Calculated properties

- 4H-SnS2 [P63mc], sheet, 5 layers: MACE-MPA-0+D3(BJ) (machine-learned potential) cleavage energy Ecl 0.38 J m⁻²
- trigonal Co2Pd [P-3m1], (11-20) slab, d_slab = 3.8 Å: DFT (PBEsol) D(E) averaged from about 0.2 eV below to about 0.2 eV above EF 1.133 states/eV per atom, spin polarisation in the vicinity of the Fermi level -68.90 %, max. atomic spin moment ms 1.928 Bohr magnetons